Calculated properties

[r2SCAN-D4//ωB97X-D3(BJ)] W⁺ + S⁻ ion-pair channel in gas-phase electron–WS collisions (remark: not checked against measurements; a ground state's spin is unsure): thermochemical reaction threshold ΔE(0 K) = 10.52 eV
[r2SCAN ΔSCF on r2SCAN+rVV10 geometries] pristine W(110), Cl atom (bonded to 3 W of the surface; one of 3 alike) of reacted MoCl5 (split into Cl2Mo (on W) and 3 × Cl (on W)), coverage 0.88 per nm² (remark: not checked against measurements; other products may be lower): chemical shift of the chlorine 2p3/2 binding energy relative to chlorine bonded to hydrogen in HCl vapour, corrected by adding the work function of the adsorbate-free surface = -3.02 eV, Cl 2p3/2 XPS shift due to initial-state effects, relative to H-bound Cl in HCl vapor, after adding the work function of the surface without adsorbate = 1.38 eV, final-state effect on the Cl 2p3/2 core-electron binding energy shift from Cl bonded to H in gaseous HCl, with energy scales aligned by adding the adsorbate-free surface's work function = -4.40 eV